Computed values

According to PET-MAD-S 1.6 (machine-learned potential), ZrAl7 (space group Fm-3m) has a lowest q = 0 optical phonon frequency ν_opt (minus sign if imaginary) of 112.8 1/cm.

At the HSE06 hybrid DFT level, Sr2CuAl (space group R3m) (lattice parameters set to Sr2PtAl values) shows a lowest q = 0 optical phonon frequency ν_opt (minus sign if imaginary) of 66.14 1/cm.

According to r2SCAN meta-GGA, Mn3Pb (space group Fm-3m) (on the lattice of Mn3Ge) has a lowest q = 0 optical phonon frequency ν_opt (minus sign if imaginary) of 213.5 1/cm.

At the PET-OMat-S+D3(BJ) (machine-learned potential) level, ScGa4N5 (space group I-4m2) shows a lowest q = 0 optical phonon frequency ν_opt (minus sign if imaginary) of 100.2 1/cm, a mean κ_lat (T = 300 K) of 74.54 W/(m K), a κph(300 K) perpendicular to the c axis of 92.22 W/(m K) and an isotopically pure lattice thermal conductivity κ_pure at 300 K, averaged over x, y and z of 82.10 W/(m K).

At the HSE06 hybrid DFT level, InGa3AlN5 (space group R3m) (+0.8% (0001) biaxial strain) shows a lowest q = 0 optical phonon frequency ν_opt (minus sign if imaginary) of 71.91 1/cm.

According to SevenNet-l3i5 (machine-learned potential), Sr4SeTe3 (space group Cmmm) has a lowest q = 0 optical phonon frequency ν_opt (minus sign if imaginary) of 41.63 1/cm.

At the r2SCAN meta-GGA level, In4LiI5 (space group R-3m) (on the lattice of Ag4LiI5) shows a lowest q = 0 optical phonon frequency ν_opt (minus sign if imaginary) of 44.74 1/cm.

According to SevenNet-0 (machine-learned potential), GdOH (space group P4/nmm) has a lowest q = 0 optical phonon frequency ν_opt (minus sign if imaginary) of 88.89 1/cm.

At the r2SCAN meta-GGA level, ZnHg4S4Te (space group I-4) shows a lowest q = 0 optical phonon frequency ν_opt (minus sign if imaginary) of 23.43 1/cm.

At the DFT (PBEsol) level, BaAuIn3 (space group I4mm) (+2% (110) biaxial strain, out-of-plane dimension fixed) shows a lowest q = 0 optical phonon frequency ν_opt (minus sign if imaginary) of 42.48 1/cm.

According to PET-OMat-S (machine-learned potential), VIrSi (space group F-43m) has a lowest q = 0 optical phonon frequency ν_opt (minus sign if imaginary) of 246.7 1/cm, a mean κ_lat (T = 300 K) of 34.04 W/(m K) and an isotopically pure lattice thermal conductivity κ_pure at 300 K, averaged over x, y and z of 34.40 W/(m K).

According to r2SCAN meta-GGA, famatinite InGa3As4 (3 GPa) has a lowest q = 0 optical phonon frequency ν_opt (minus sign if imaginary) of 67.57 1/cm.

According to HSE06 hybrid DFT, CsCl-type potassium hydride (space group Pm-3m) (+1.2% (001) biaxial strain) has a lowest q = 0 optical phonon frequency ν_opt (minus sign if imaginary) of 364.8 1/cm.

According to DFT (PBEsol), Li5PS (space group P4/mmm) (-0.8% uniaxial strain along [001]) has a lowest q = 0 optical phonon frequency ν_opt (minus sign if imaginary) of 164.9 1/cm, a mean clamped-ion dielectric constant of 5.826, a direction-averaged n(0) of 2.414 and a ne − no of -0.017.

According to PET-MAD-S 1.6 (machine-learned potential), SnCd2SSe2 (space group P3m1) has a lowest q = 0 optical phonon frequency ν_opt (minus sign if imaginary) of 45.08 1/cm.

At the r2SCAN meta-GGA level, AuGaSSe (space group I2_12_12_1) (lattice parameters set to AgGaSSe values) shows a lowest q = 0 optical phonon frequency ν_opt (minus sign if imaginary) of -37.53 1/cm.

According to r2SCAN+D3(BJ), Au2BrI (space group P-42_1m) (0.5 GPa) has a lowest q = 0 optical phonon frequency ν_opt (minus sign if imaginary) of 21.31 1/cm.

At the PET-OMat-S (machine-learned potential) level, WCo3Al2 (space group P4/mmm) (+1.5% (001) biaxial strain) shows a lowest q = 0 optical phonon frequency ν_opt (minus sign if imaginary) of 121.0 1/cm.

At the PET-OMat-S (machine-learned potential) level, Sr5CaAg4Hg2 (space group C2/m) (lattice parameters set to Sr5CaAg4Zn2 values) shows a lowest q = 0 optical phonon frequency ν_opt (minus sign if imaginary) of 24.66 1/cm.

According to HSE06 hybrid DFT, ZrSnO4 (space group Cmmm) has a lowest q = 0 optical phonon frequency ν_opt (minus sign if imaginary) of 133.8 1/cm.

At the PET-OMat-S (machine-learned potential) level, V2Pt3 (space group I4/mmm) shows a lowest q = 0 optical phonon frequency ν_opt (minus sign if imaginary) of 66.38 1/cm.

According to MACE-MPA-0 (machine-learned potential), Li2AuCu3 (space group P4/mmm) has a lowest q = 0 optical phonon frequency ν_opt (minus sign if imaginary) of 87.58 1/cm.

According to DFT (PBEsol), Mg3Hf2TiIr3Al3 (space group Imm2) has a lowest q = 0 optical phonon frequency ν_opt (minus sign if imaginary) of 80.99 1/cm.

According to DFT-LDA, Li2BaCaAs2 (space group P-3m1) has a lowest q = 0 optical phonon frequency ν_opt (minus sign if imaginary) of 75.26 1/cm.